1. ordered Mg₀.₈Zn₀.₂Rh (P4/mmm), (110) facet, 4.3 Å thin film: DFT (r2SCAN) mean NN distance 2.589 Å, height difference between the highest and lowest nuclei in the film 2.999 Å, shortest nearest-neighbor distance 2.548 Å